Calculated properties

PET-OMat-S (machine-learned potential) predicts that ordered Sr₁.₅Ca₂.₅InBi (Fmm2) has a polycrystalline transverse sound velocity of 1.710 km/s and an elastic Debye temperature θD of 170.7 K.